Computed values

* RaSr$_3$S$_4$ (space group Cmmm, #65): DFT (PBEsol) Hill shear modulus 30.32 GPa, Young's modulus (Voigt–Reuss–Hill average) 75.65 GPa, Poisson's ratio (Hill) 0.248